An O atom (bonded to 2 Ga and 1 Zn; to 2 Ga and 2 Zn without the defect; 3.68 Å from the defect) at an O vacancy (charge 0; the missing O was bonded to 2 In, 1 Ga and 1 Zn; nearest metals In at 2.1 Å, Zn at 2.2 Å, In at 2.3 Å, Ga at 2.4 Å and Zn at 3.3 Å) in InGaZnO₄ in the amorphous phase was studied in DFT-r2SCAN (remark: such values missed their lab check; a learned potential made the glass), where its ¹⁷O C_Q equals 5.11 MHz and its EFG asymmetry parameter η equals 0.33. Within PBE0-D3(BJ), gaseous MoO(OtBu)4 is found to have a shortest Mo-O bond length (center to ligand) of 1.665 Å, a longest Mo–O distance from central atom to ligand of 1.888 Å, an intrinsic atomic orbital charge on the central Mo of 1.88 e and a net Bader charge on the Mo center of 2.85 e. Within transition-state theory on HSE06-D3(BJ)//r2SCAN+rVV10, the reaction Ru(tmm)(CO)3 → Ru(tmm)(CO)2* + CO (Ru(tmm)(CO)3 = tricarbonyl(trimethylenemethane)ruthenium) at a full inhibitor layer of butylphosphonic acid (bound by BuPO3H2 + OH* → PC4H10O3* + H2O; 0.7 per nm²) on methylated a-SiO₂ (SiOCH model) with 2.8 Si-CH₃ and 1.4 OH per nm² (1.45 nm² supercell, gas pressure 10 Pa) (remark: not checked against measurements; one patch of a glass that a learned potential made; the slab may have a lower form; with estimated vibrations) is found to have an Arrhenius activation energy for reaction from the adsorbed state (250 °C) of 1.88 eV, a base-10 logarithm of the unimolecular rate constant from the adsorbed state in s⁻¹ at 250 °C of -5.0, a log10 of the back-reaction rate constant in s⁻¹ at 250 °C of 11.8, an Arrhenius activation energy for product desorption into the gas phase at 250 °C of 0.16 eV, a log10 of the desorption rate constant of the gaseous product in s⁻¹ at 250 °C of 12.4 and a log10 of the reaction probability per surface collision at 250 °C of -17.4. CH₄ adsorbed on hydroxylated wurtzite ZnO(10-10), with 3.0 terminal OH, 3.0 bridging OH and 3.0 H₂O per nm² (undissociated, 0.75 molecules/nm²) was studied in HSE06-D3//r2SCAN+rVV10 (remark: not checked against measurements), where its adsorption energy (negative if bound) equals -0.20 eV. interstitial O at the asymmetric 35.4° grain boundary (1 -4 1)/(-11 -4 5) (Σ27) in bcc Mo (site ranked 55 of 87 from the most stable by a learned potential, 0.79 solute atoms per nm²) was studied in DFT-r2SCAN (remark: not checked against measurements; the solute changed the boundary's structure), where its energy change on moving the solute from its most stable site in bulk Mo to this site (negative if bound) equals -1.79 eV. Sc-substituted wurtzite GaN (41.7% cation-site substitution) (unstressed, one Ga₂₈Sc₂₀N₄₈ SQS, +P to −P along the lowest unconstrained path located, 48 f.u. switched) was studied in r2SCAN+rVV10 (remark: not checked against measurements), where its transition-state energy for polarization switching, relative to the initial polar state equals 73.9 meV per formula unit. Al(CH3CH(CH2)CH3)3Br adsorbed on Al/Sc-terminated Al3Sc(111) was studied in RPBE//rev-vdW-DF2 (remark: the same calculation in rev-vdW-DF2 missed its lab check), where its formation energy ΔE_f with respect to solid aluminum and gaseous HBr, CH₄ and H₂ equals 8.95 eV. interstitial O at the Σ27 35.4° asymmetric GB (1 -4 1)/(-11 -4 5) in fcc Cu (site ranked 2 of 91 by stability with a machine-learned interatomic potential (1 = most stable), 1.23 solute atoms/nm²) was studied in LAK + Landauer transport (remark: the same calculation in r2SCAN missed its lab check on pure metals' clean boundaries), where its segregation-induced change in GB specific resistance equals 0.13 fΩ m², its RA equals 0.301 fΩ m², its average probability of electron reflection equals 25.4 % and its Landauer–Büttiker conductance per unit area equals 0.8425 ×10¹⁵ S/m². Within transition-state theory on HSE06-D3(BJ)//r2SCAN+rVV10, the reaction N-H* + SiH3Cl → N-SiH2Cl* + H2 on NH₂/NH-terminated amorphous Si₃N₄ (4.3 NH₂/nm², 4.3 NH/nm²) (1.16 nm² supercell, gas pressure 10 Pa) (remark: r2SCAN+rVV10 missed its lab check on sticking probabilities; its edge-sharing tetrahedra may be unusually reactive; one patch of a glass that a learned potential made; other bonds change too; the slab has a lower form; with estimated vibrations) is found to have a base-10 logarithm of the unimolecular rate constant from the adsorbed state in s⁻¹ at 250 °C of -1.3. the reactant complex of the gas-phase reaction WCl5 + SiH3NHSiH3 → W(N(SiH3)2)Cl4 + HCl (doublet; second reactant: a molecular model of an imide bridge; surface modeled: silicon nitride) was studied in ωB97X-D3(BJ), where its separation of the hydrogen and chlorine atoms between which the reaction forms a bond equals 2.56 Å and its MBO of the H–Cl bond that forms in the reaction equals 0.00. An O atom (bonded to 1 In and 3 Zn; 2.67 Å from the defect) at interstitial H (charge -1; as H on metal; nearest metals Zn at 1.7 Å, In at 1.8 Å, Zn at 2.7 Å, Zn at 2.8 Å and Zn at 2.8 Å) in amorphous In-Zn oxide (In:Zn = 1:1) was studied in HSE06 on r2SCAN geometries (remark: such values missed their lab check; a learned potential made the glass; usually not the lowest form at this charge), where its ¹⁷O C_Q equals 2.63 MHz. Rh-site Ir at the (111) ISF in Rh in Fm-3m was studied in DFT-r2SCAN (remark: not checked against measurements), where its segregation energy at the site closest to the fault plane (negative = bound) equals 0.017 eV and its segregation energy at the lowest-energy site near the fault (negative = bound) equals 0.000 eV.